First-principles data

| crystal | symmetry | case | functional | result |
|---|---|---|---|---|
| NaSn2As2 | R-3m | - | r2SCAN+rVV10 | nearest neighbours (Sn–As) 2.68 Å; nearest neighbours (Na–As) 3.06 Å |
| WAl12 | Im-3 | neutral Al vacancy, Al-rich | r2SCAN | defect formation energy 1.80 eV |